| formula | space group | system | theory | remark | result | measured |
|---|---|---|---|---|---|---|
| lanthanum scandium gallium oxide La2ScGaO6 | P21/c | keeping the La2ScInO6 lattice | MACE-MPA-0 (machine-learned potential) | - | Hill-averaged shear modulus G_H 53.48 GPa; Hill-averaged Young's modulus 136.5 GPa | - |
| ScAlO3 (scandium orthoaluminate) | R32 | - | SevenNet-0 (machine-learned potential) | - | Hill-averaged shear modulus G_H 96.80 GPa; Hill-averaged Young's modulus 249.3 GPa; C11 345.8 GPa; C12 149.8 GPa; C13 120.7 GPa; C33 296.6 GPa | ScAlO3 (perovskite, Pnma): shear modulus = 140 GPa (isotropic aggregate value) |
| manganese tin carbide Mn3SnC | R-3m | - | MACE-MPA-0 (machine-learned potential) | doubtful | Hill-averaged shear modulus G_H 64.44 GPa; Hill-averaged Young's modulus 158.2 GPa; Γ-point frequency of the computational cell's topmost phonon branch 463.6 cm-1; polycrystalline Poisson's ratio ν (Hill average) 0.228; polycrystalline longitudinal sound velocity 4.807 km s⁻¹; isotropic aggregate V_S 2.855 km s⁻¹ | - |
| potassium mercury lead sulfide K2Hg3Pb2S8 | C2 | - | PET-OMat-S (machine-learned potential) | - | Hill-averaged shear modulus G_H 5.75 GPa; Hill-averaged Young's modulus 15.17 GPa; polycrystalline Poisson's ratio ν (Hill average) 0.319; polycrystalline longitudinal sound velocity 2.118 km s⁻¹; isotropic aggregate V_S 1.092 km s⁻¹; Debye temperature from elastic wave velocities 115.9 K | - |
| AgCuAu2Sn2 intermetallic | Cmcm | - | PET-OMat-S (machine-learned potential) | - | Hill-averaged shear modulus G_H 19.88 GPa; Hill-averaged Young's modulus 55.35 GPa; polycrystalline Poisson's ratio ν (Hill average) 0.392; polycrystalline longitudinal sound velocity 3.167 km s⁻¹; isotropic aggregate V_S 1.334 km s⁻¹; Debye temperature from elastic wave velocities 165.8 K | - |
| ordered Mg0.5Zn0.5O | P3m1 | - | MACE-MPA-0+D3(BJ) (machine-learned potential) | - | Hill-averaged shear modulus G_H 42.51 GPa; Hill-averaged Young's modulus 115.4 GPa; ΔE (vs. Cm phase) 1.53 meV/atom | - |
| Co3PdPt3 | R3 | - | PET-OMat-S (machine-learned potential) | - | Hill-averaged shear modulus G_H 71.62 GPa; Hill-averaged Young's modulus 188.6 GPa; C11 299.8 GPa; C12 129.8 GPa; C13 95.55 GPa; C33 301.2 GPa | - |
| In3ScN4 | R3m | - | GGA-PBEsol | - | Hill-averaged shear modulus G_H 49.42 GPa; Hill-averaged Young's modulus 132.5 GPa; C11 228.3 GPa; C12 107.3 GPa; C13 86.02 GPa | - |
| In3NPAs | P3m1 | - | PET-OMat-S (machine-learned potential) | - | Hill-averaged shear modulus G_H 27.23 GPa; Hill-averaged Young's modulus 71.27 GPa; C11 97.72 GPa; C12 40.88 GPa; C13 39.41 GPa; C33 127.5 GPa | - |
| titanium niobium nitride TiNb3N2 | Imm2 | - | PET-OMat-S (machine-learned potential) | - | Hill-averaged shear modulus G_H 62.57 GPa; Hill-averaged Young's modulus 169.1 GPa; polycrystalline Poisson's ratio ν (Hill average) 0.351; polycrystalline longitudinal sound velocity 6.171 km s⁻¹; isotropic aggregate V_S 2.955 km s⁻¹; Debye temperature from elastic wave velocities 413.5 K | - |
| GeSi2C3 | I-4m2 | keeping the PbSi2C3 lattice | GGA-PBEsol | - | Hill-averaged shear modulus G_H 140.8 GPa; Hill-averaged Young's modulus 294.3 GPa; C11 318.0 GPa; C12 -20.72 GPa; C13 28.72 GPa | - |
| YNb intermetallic | Cm | - | MACE-MPA-0 (machine-learned potential) | doubtful: it relaxed to a cell whose proportions differ from the given one's by over 8% | Hill-averaged shear modulus G_H 15.87 GPa; Hill-averaged Young's modulus 44.23 GPa; polycrystalline Poisson's ratio ν (Hill average) 0.393; polycrystalline longitudinal sound velocity 3.839 km s⁻¹; isotropic aggregate V_S 1.612 km s⁻¹; Debye temperature from elastic wave velocities 186.3 K | - |
| ordered In0.5Ga0.5AlO3 | R3 | - | MACE-MPA-0 (machine-learned potential) | - | Hill-averaged shear modulus G_H 94.86 GPa; Hill-averaged Young's modulus 244.9 GPa; C11 357.0 GPa; C12 149.6 GPa; C13 108.6 GPa; C33 319.2 GPa | - |
| K2SbNbO6 | Pm | - | SevenNet-l3i5 (machine-learned potential) | - | Hill-averaged shear modulus G_H 90.41 GPa; Hill-averaged Young's modulus 220.5 GPa; polycrystalline Poisson's ratio ν (Hill average) 0.220; polycrystalline longitudinal sound velocity 7.188 km s⁻¹; isotropic aggregate V_S 4.308 km s⁻¹; Debye temperature from elastic wave velocities 599.6 K | - |
| sc arsenic | - | - | PET-MAD-S 1.6 (machine-learned potential) | - | Hill-averaged shear modulus G_H 27.76 GPa; Hill-averaged Young's modulus 73.88 GPa; C11 159.0 GPa; C12 29.65 GPa; C44 14.45 GPa; polycrystalline Poisson's ratio ν (Hill average) 0.331 | As (R-3m): Young's modulus = 75.8 GPa |
| CdCl2 (cadmium dichloride) | R-3m | - | LDA | - | Hill-averaged shear modulus G_H 13.07 GPa; Hill-averaged Young's modulus 34.37 GPa; C11 63.51 GPa; C12 26.87 GPa; C13 19.52 GPa | - |
| Li2MgPb intermetallic | P63/mmc | - | MACE-MPA-0 (machine-learned potential) | - | Hill-averaged shear modulus G_H 18.28 GPa; Hill-averaged Young's modulus 45.27 GPa; C11 64.78 GPa; C12 26.73 GPa; C13 5.16 GPa; C33 59.40 GPa | - |
| copper cadmium tin oxide Cu2CdSnO4 | C2/m | - | MACE-MPA-0 (machine-learned potential) | - | Hill-averaged shear modulus G_H 30.09 GPa; Hill-averaged Young's modulus 81.52 GPa; polycrystalline Poisson's ratio ν (Hill average) 0.354; polycrystalline longitudinal sound velocity 4.740 km s⁻¹; isotropic aggregate V_S 2.250 km s⁻¹; Debye temperature from elastic wave velocities 307.3 K | - |
| beta-indium sesquiselenide | R-3m | - | PBE+D3(BJ) | - | Hill-averaged shear modulus G_H 21.34 GPa; Hill-averaged Young's modulus 54.38 GPa; C11 97.23 GPa; C12 35.54 GPa; C13 22.42 GPa; C33 42.41 GPa | - |
| cadmium zinc oxide Cd2ZnO3 | P-6m2 | - | SevenNet-0 (machine-learned potential) | - | Hill-averaged shear modulus G_H 24.66 GPa; Hill-averaged Young's modulus 68.96 GPa; C11 138.1 GPa; C12 110.2 GPa; C13 91.68 GPa; C33 151.3 GPa | - |
| ordered Ta0.5Nb0.5P | Pm | - | PET-OMAD-S (machine-learned potential) | - | Hill-averaged shear modulus G_H 54.58 GPa; Hill-averaged Young's modulus 147.4 GPa; polycrystalline Poisson's ratio ν (Hill average) 0.350; polycrystalline longitudinal sound velocity 5.451 km s⁻¹; isotropic aggregate V_S 2.618 km s⁻¹; Debye temperature from elastic wave velocities 337.5 K | - |
| ordered Sc0.6Ga0.4N | C2/m | - | PET-OMAD-S (machine-learned potential) | - | Hill-averaged shear modulus G_H 128.7 GPa; Hill-averaged Young's modulus 320.4 GPa | - |
| Be2SbI | P3m1 | - | PBE+D3(BJ) | - | Hill-averaged shear modulus G_H 21.43 GPa; Hill-averaged Young's modulus 51.27 GPa; C11 97.37 GPa; C12 39.68 GPa; C13 -0.11 GPa | - |
| GaIn2P2As | P3m1 | - | GGA-PBEsol | - | Hill-averaged shear modulus G_H 33.36 GPa; Hill-averaged Young's modulus 85.61 GPa; C11 114.1 GPa; C12 42.32 GPa; C13 37.10 GPa; C33 132.1 GPa | - |